DFT results

## Ba1 Cu1 Pt1 in P-6m2, #187, Sr_Ba center, 1 out of 8
r²SCAN+D3(BJ)-ATM results
density of states within about 0.4 eV of the Fermi energy: 0.395 states/eV per atom

## Cd1 Cs1 Li1 Te2 in I-4m2, #119, Rb_Cs center, 1 out of 9
PBEsol results
energy of substitution: 0.20 eV

## La2YScO6 in P21/c
r²SCAN results
remark: doubtful: it includes the strain energy of another functional's geometry
mixing energy relative to LaScO3 and LaYO3 in the Pnma structure: 12.17 meV/atom

## Ge3 Rh6 Si1 Sr1 in P-6m2, #187, Sb_Si center, 1 out of 6
r²SCAN results
lattice parameter a: 7.185 angstrom
unit-cell parameter c: 3.840 angstrom
average distance from the impurity site to the 9 nearest atoms: 2.595 angstrom
change in average atomic volume: 1.131 %